First-principles data

gaseous TiCl2(NEtMe)⁻, triplet, anion of: dichloro(ethylmethylamido)titanium
functional: r2SCAN-D4//ωB97X-D3(BJ)
remark: the singlet is spin-contaminated, so the true gap may differ much
electronic energy of the singlet relative to the triplet: 0.24 eV

gaseous WCl2Br2, name: dibromodichlorotungsten
functional: r2SCAN-D4//ωB97X-D3(BJ)
remark: the singlet is spin-contaminated, so the true gap is probably about twice this
electronic energy of the singlet relative to the triplet: 0.37 eV

gaseous TiH⁻, triplet, anion of: titanium monohydride
functional: r2SCAN-D4//ωB97X-D3(BJ)
remark: the singlet is spin-contaminated, so the true gap is probably about twice this
electronic energy of the singlet relative to the triplet: 0.57 eV

gaseous RuMe2, name: dimethylruthenium
functional: B2GP-PLYP-D3(BJ)//ωB97X-D3(BJ)
remark: the singlet is spin-contaminated, so the true gap is probably about twice this
electronic energy of the singlet relative to the triplet: 0.36 eV